V_O with 2 added H near the a-HfO2/a-InGa3Zn2O8 interface, 1.4 Å into the amorphous InGa3Zn2O8 from interface 1 / DFT-r2SCAN (remark: one site in one model; includes a wider rearrangement of the stack; a lower structure may be missing; the passivant doesn't stay bonded at the defect; not checked against measurements) / Eb (positive = bound) vs. 2 isolated interstitial H atoms 4.9 Å into a-InGa3Zn2O8, EF at the VBM of a-InGa3Zn2O8: -0.49 eV / BE (positive if bound) vs. 2 separate interstitial H 4.9 Å into a-InGa3Zn2O8, EF at the a-InGa3Zn2O8 gap centre: -0.49 eV / binding energy (positive if bound) relative to 2 separate atoms of interstitial H 4.9 Å into the amorphous InGa3Zn2O8, Fermi level at the CBM of amorphous InGa3Zn2O8: -0.49 eV